DFT results

* RbNaMg2P2 [P4mm]: HSE06 E_form -0.7 eV atom⁻¹
* Ca4PbTe5 [I4/mmm]: PBEsol E_form -1.4 eV atom⁻¹
* InAl2NAs2 [Cm]: r2SCAN+D3(BJ) E_form -0.5 eV atom⁻¹
* In2NSb [Pmc21]: LAK (remark: doubtful: it includes the strain energy of another functional's geometry) E_form 0.0 eV atom⁻¹
* ScHf2Al3 [Imma]: OFR2 (remark: doubtful: it includes the strain energy of another functional's geometry) E_form -0.4 eV atom⁻¹
* SrInSn4 [Immm]: rVV10 (remark: doubtful: it includes the strain energy of another functional's geometry) E_form -0.2 eV atom⁻¹
* LaScGeO5 [C2/c]: PBEsol E_form -2.9 eV atom⁻¹
* Li2TlAsSeS3 [Cm]: PBEsol E_form -0.6 eV atom⁻¹
* La4CoBiSb [Amm2]: r2SCAN E_form -0.8 eV atom⁻¹
* orthorhombic Ba2SiO4: WC (remark: doubtful: it includes the strain energy of another functional's geometry) E_form -3.0 eV atom⁻¹ [experiment: formation enthalpy = -544.8 kcal/mol]
* Sb4SiSe4S4 [Imm2]: PBEsol+D3 E_form -0.3 eV atom⁻¹
* TiBr2I [Ama2]: rVV10 E_form -1.4 eV atom⁻¹
* Ge3Si5 [I-42m]: rSCAN (remark: doubtful: it includes the strain energy of another functional's geometry) E_form 0.0 eV atom⁻¹
* MgSbAs [Cmc21]: PBEsol E_form -0.2 eV atom⁻¹
* Au2CuAgS8 [P2]: r2SCAN E_form -0.1 eV atom⁻¹
* InSbSe3 [Cmc21]: TM (remark: doubtful: it includes the strain energy of another functional's geometry) E_form -0.4 eV atom⁻¹
* KAg2SbSe4 [I-42m]: r2SCAN E_form -0.5 eV atom⁻¹
* Ti6CSb2 [Fm-3m]: PET-MAD-S 1.6 (machine-learned potential) E_form -0.6 eV atom⁻¹
* Cs2K2ZnBi2 [R-3m]: HSE06 E_form -0.4 eV atom⁻¹
* Hf4N [Cmmm]: r2SCAN+rVV10+SOC E_form -0.8 eV atom⁻¹
* ordered Ga0.4Al0.6Sb0.2P0.8 [Cm]: r2SCAN E_form -0.5 eV atom⁻¹
* Zr6IrSb2 [P-62m]: optB88-vdW (remark: doubtful: it includes the strain energy of another functional's geometry) E_form -0.7 eV atom⁻¹
* Cd4SSe2Te [I-42m]: r2SCAN+D4 (remark: doubtful: it includes the strain energy of another functional's geometry) E_form -0.7 eV atom⁻¹
* La2Rh5B4 [Fmmm]: PBEsol E_form -0.7 eV atom⁻¹